{"formula": "alpha-quartz silicon dioxide", "sg": "P3₂21", "case": "Hf incorporated on the Si sublattice (Hf_Si), charge 0, atom: O with 1 Si at 1.61 Å and 1 Hf at 1.92 Å, 1.9 Å from the defect", "xc": "r2SCAN meta-GGA", "QTAIM atomic charge of O in the ground state [e]": -1.44, "change in O Bader charge relative to the perfect crystal [e]": 0.18}
{"formula": "α-Al2O3", "sg": "R-3c", "case": "F on O's site next to a vacancy of Al, charge -2", "xc": "r2SCAN meta-GGA", "mean Bader charge on 2 O atoms at 3.1 Å from the defect centre [e]": -1.64, "net atomic charge from Bader analysis for one Al atom 3.7 Å from the center of the defect [e]": 2.51, "net atomic charge from Bader analysis for one Al atom 4.2 Å from the center of the defect [e]": 2.51, "mean Bader charge on 2 O atoms at 4.4 Å from the defect centre [e]": -1.64, "net atomic charge from Bader analysis for one O atom 4.6 Å from the center of the defect [e]": -1.64, "net atomic charge from Bader analysis for one Al atom 5.2 Å from the center of the defect [e]": 2.52}
{"formula": "monoclinic hafnia", "sg": "P2₁/c", "case": "complex formed by H at an interstitial site and the Hf vacancy (Hᵢ–V_Hf), charge state -3", "xc": "r2SCAN meta-GGA", "net atomic charge from Bader analysis for one O atom 1.5 Å from the center of the defect [e]": -1.34, "net atomic charge from Bader analysis for one O atom 1.9 Å from the center of the defect [e]": -1.24, "net atomic charge from Bader analysis for one O atom 2.3 Å from the center of the defect [e]": -1.23, "net atomic charge from Bader analysis for one O atom 2.6 Å from the center of the defect [e]": -1.30, "net atomic charge from Bader analysis for one O atom 2.7 Å from the center of the defect [e]": -1.28, "net atomic charge from Bader analysis for one O atom 2.8 Å from the center of the defect [e]": -1.30}
{"formula": "hydroxyl-covered monoclinic ZrO₂(1̄11) with a bridging OH density of 4.5 × 10¹⁴ cm⁻²", "case": "surface O atom (bonded to H and 2 Zr; level with the surface's top heavy atom; one of 3 alike)", "xc": "r2SCAN on r2SCAN+rVV10 geometries", "atoms-in-molecules (AIM) charge on O in the ground state [e]": -1.29, "final-state Bader charge of O, including the core-hole charge [e]": -1.00}
{"formula": "HZO", "sg": "Pc", "case": "complex formed by the Zr vacancy and F incorporated on the O sublattice (V_Zr–F_O), -1 charge state, polar o-phase, Hf and Zr ordered on alternate (001) planes, O site with O–Hf = 2.04–2.13 Å (×2) and O–Zr = 2.17 Å (×1)", "xc": "r2SCAN meta-GGA", "mean Bader charge on 2 O atoms at 3.7 Å from the defect centre [e]": -1.32, "net atomic charge from Bader analysis for one Zr atom 3.8 Å from the center of the defect [e]": 2.67, "net atomic charge from Bader analysis for one Zr atom 4.2 Å from the center of the defect [e]": 2.67, "net atomic charge from Bader analysis for one O atom 4.3 Å from the center of the defect [e]": -1.34}
{"formula": "(NH₂ + H)/Si(100)-(2×1) (one pair per dimer, all NH₂ on one side of the row)", "case": "O atom (bonded to Mo; one of 2 alike) of intact adsorbed MoO2Cl2, at a coverage of 0.85/nm²", "xc": "r2SCAN on r2SCAN+rVV10 geometries", "remark": "at best metastable, as a reacted form is lower", "atoms-in-molecules (AIM) charge on O in the ground state [e]": -0.85, "spread of the O 1s initial-state shifts across like atoms (highest minus lowest) [eV]": 0.25}
{"formula": "adsorbate-free Cu(100)", "case": "O atom (bonded to 4 Cu of the surface) of reacted O3 (split into O (on Cu) and O2 (on Cu)), at a coverage of 0.99/nm²", "xc": "r2SCAN on r2SCAN+rVV10 geometries", "remark": "other products may be lower", "atoms-in-molecules (AIM) charge on O in the ground state [e]": -1.03, "final-state Bader charge of O, including the core-hole charge [e]": -0.75, "Bader electrons gained by the adsorbate upon core-hole creation (overestimates the charge transfer)": 0.75}
{"formula": "IGZO", "sg": "P2/m", "case": "complex formed by Al incorporated on the Zn sublattice and Al incorporated on the Ga sublattice (Al_Zn–Al_Ga), net charge +1, row-wise ordering of Ga and Zn atoms", "xc": "r2SCAN meta-GGA", "mean Bader charge on 2 O atoms at 3.3 Å from the defect centre [e]": -1.44, "net atomic charge from Bader analysis for one O atom 3.5 Å from the center of the defect [e]": -1.30, "net atomic charge from Bader analysis for one O atom 3.6 Å from the center of the defect [e]": -1.30, "net atomic charge from Bader analysis for one Ga atom 3.6 Å from the center of the defect [e]": 1.91, "net atomic charge from Bader analysis for one Zn atom 3.6 Å from the center of the defect [e]": 1.33, "mean Bader charge on 2 Zn atoms at 4.3 Å from the defect centre [e]": 1.33}
{"formula": "α-stannous oxide", "case": "oxygen divacancy (V_O–V_O), charge 0, atom: O with 4 Sn at 2.21 to 2.26 Å, 2.6 Å from the defect", "xc": "r2SCAN meta-GGA", "remark": "the vacancy's electrons may be shared out unevenly", "QTAIM atomic charge of O in the ground state [e]": -1.32, "change in O Bader charge relative to the perfect crystal [e]": 0.00}
{"formula": "bixbyite In2O3", "sg": "Ia-3", "case": "Na on In's site, charge 0, on the In site with 6 O at 2.13 to 2.23 Å, atom: O with 1 O at 1.51 Å, 1 Na at 2.22 Å and 2 In at 2.29 to 2.32 Å, 2.2 Å from the defect", "xc": "r2SCAN meta-GGA", "QTAIM atomic charge of O in the ground state [e]": -0.73, "change in O Bader charge relative to the perfect crystal [e]": 0.56}
{"formula": "Mo(110), with half a layer of O in threefold hollows (2×1)", "case": "surface O atom (bonded to 2 Mo, and to Si of the adsorbate; 0.5 Å above the adsorbate-free surface's top heavy atom) beside reacted Si(OEt)4 (split into C6H15O3Si (on Mo and O) and C2H5O (on Mo)), coverage 0.89 per nm²", "xc": "r2SCAN on r2SCAN+rVV10 geometries", "remark": "other products may be lower", "atoms-in-molecules (AIM) charge on O in the ground state [e]": -1.44, "final-state Bader charge of O, including the core-hole charge [e]": -0.89}
{"formula": "adsorbate-free hexagonal La₂O₃(0001)", "case": "surface O atom (bonded to 6 La; 2.1 Å below the surface's top heavy atom; one of 9 alike)", "xc": "r2SCAN on r2SCAN+rVV10 geometries", "remark": "a little less sure, as it converged slowly", "final-state Bader charge of O, including the core-hole charge [e]": -0.87}